{"formula": "orthorhombic Cu2BiYSr2O7", "sg": "Ima2, #46", "xc": "r²SCAN+U", "mean Bader charge on strontium atoms [e]": 1.61, "mean Bader charge on yttrium atoms [e]": 2.23, "mean Bader charge on bismuth atoms [e]": 1.73, "mean Bader charge on copper atoms [e]": 1.10, "mean Bader charge on oxygen atoms [e]": -1.34}
{"formula": "rhombohedral MgLa3Sr3Te8", "sg": "R-3m, #166", "xc": "r²SCAN+rVV10", "mean Bader charge on strontium atoms [e]": 1.46, "mean Bader charge on lanthanum atoms [e]": 1.70, "mean Bader charge on magnesium atoms [e]": 1.65, "mean Bader charge on tellurium atoms [e]": -1.39}